Task: estimate the r2SCAN+rVV10 result for C₃H₈INO₂ (space group #14).
Answer: electric field gradient Vzz at N 2.16 ×10²¹ V/m², quadrupole asymmetry parameter for nitrogen 0.29, N quadrupolar coupling constant CQ (absolute value) 1.07 MHz, max. NQR freq. (N) 0.880 MHz, electric field gradient Vzz at I -8.46 ×10²¹ V/m² and quadrupole asymmetry parameter for iodine 0.95

Task: estimate the r2SCAN+rVV10 result for C₁₀H₉Cl₂HgN₃ (space group #2).
Answer: NN N–H separation 1.02 Å, NN C–H separation 1.08 Å, NN C–N separation 1.34 Å, NN Hg–N separation 2.33 Å, NN H–Cl separation 2.35 Å and NN Hg–Cl separation 2.45 Å

Task: estimate the r2SCAN+rVV10 result for C₁₈H₁₆Cl₄N₂O₂ (space group #2).
Answer: N 2p orbital occupancy per atom 3.3, N 2p-band center vs. VBM (occupied states) -4.59 eV, Cl 3p orbital occupancy per atom 5.1 and Cl 3p-band center vs. VBM (occupied states) -3.52 eV

Q: What does HSE06 give for Ba₂ZnTaO₆ (space group #225)?
A: The calculated band-gap energy is 0.00 eV.

Task: estimate the r2SCAN+rVV10 result for BaAgTaSe₄ (space group #11).
Answer: electron effective mass 3.00 m0

Task: estimate the HSE06 result for Na2TlNbS4 (space group Fmm2).
Answer: calculated minimum direct band gap 2.76 eV, calculated E_gap with SO coupling 2.67 eV and calculated lowest direct energy gap with spin–orbit effects 2.71 eV

Task: estimate the r2SCAN result for LiBiP2O7 (space group P21).
Answer: valence-band hole effective mass at an angle of 4° to a 3.9 m0, hole mass along the b-axis 4.1 m0 and mh at 4° to the (001) plane normal 40 m0

Task: estimate the r2SCAN result for filled skutterudite LaRu₄Sb₁₂.
Answer: NN Ru–Sb separation 2.63 Å and NN La–Sb separation 3.51 Å